First-principles data

formula	space group	system	functional	remark	number of unpaired electrons in the -3 charge state	local magnetic moment on the Ru atom in charge state +2, within its PAW sphere [μ_B]	local magnetic moment on the Ru atom in charge state +1, within its PAW sphere [μ_B]	local magnetic moment on the Ru atom in charge state 0, within its PAW sphere [μ_B]	local magnetic moment on the Ru atom in charge state -1, within its PAW sphere [μ_B]	local magnetic moment on the Ru atom in charge state -2, within its PAW sphere [μ_B]
rhombohedral LiNbO₃	#161	substitutional ruthenium impurity at the niobium site (Ru_Nb)	r2SCAN	the spin is unsure	0.0	0.63	1.29	1.99	1.48	0.84